Simulation summary

rutile SnO2, point defect Nb(Sn), charge +1, atom: Sn with 6 O at 2.04 to 2.12 Å, 3.2 Å from the defect / PBEsol ΔSCF on r2SCAN geometries (remark: such values missed their lab check, which had only other elements) / Sn 3d core-level shift relative to the perfect crystal: 0.48 eV